Computed values

At the DFT-r2SCAN level, La₁₅Mg₄Al in P4/mmm, no. 123 shows a ħω_p (intraband, unscreened) of 2.34 eV, a lowest of the three principal unscreened plasma energies of 2.15 eV, a lowest plasmon energy of 10.09 eV, a Q_LSP (−ε′/ε″) at 633 nm of 0.57, an opaque-surface solar absorptance α_sol of 29 % and a luminous transmittance of a 10 nm thick film of 19 %.

At the DFT-r2SCAN level, triclinic distrontium divanadate shows a K/μ of 2.27, a longitudinal sound velocity of 4.77 km s⁻¹, a transverse speed of sound of 2.51 km s⁻¹, a mean sound velocity v_m of 2.81 km s⁻¹, a Debye temperature θ_D of 343 K and a minimum phonon thermal conductivity of 0.91 W/m-K.

According to DFT-r2SCAN, Ca₂NiAsN in P4/mmm, no. 123 has an electric field gradient V_zz at N of -3.25 ×10²¹ V/m², an electric field gradient asymmetry η at the nitrogen nucleus of 0.00, a magnitude of the N quadrupole coupling constant of 1.61 MHz and a maximum nitrogen nuclear quadrupole resonance (NQR) frequency of 1.20 MHz.

According to DFT-r2SCAN, CaAg₂Ge₂ in I4/mmm, no. 139 has a position of the reflectivity dip of 640 nm and a reflectivity at the dip of 37 %.

According to DFT-r2SCAN, Sc₂GaSi in Amm2, no. 38 has a resistivity–mean free path product along the worst axis of 41.4 ×10⁻¹⁶ Ω m².

According to r2SCAN+rVV10, Na₃Sc₂PuTe₆ in C2/m, no. 12 has a Bader partial charge averaged over Na sites of 0.85 e, a Bader partial charge averaged over Sc sites of 1.72 e, a Bader partial charge averaged over Pu sites of 1.59 e and a Bader partial charge averaged over Te sites of -1.26 e.

According to r2SCAN+rVV10, CaY₅Te₆ in C2/m, no. 12 has a volume-normalized absorption cross section of a small nanosphere in water (400–700 nm) of 20 μm²/μm³ and a volume-normalized absorption cross section of a small nanosphere in water (700–1350 nm) of 24 μm²/μm³.

At the DFT-r2SCAN level, Sc₅TiIr₆ in Immm, no. 71 shows a ΔH_f of -1.1 eV/atom.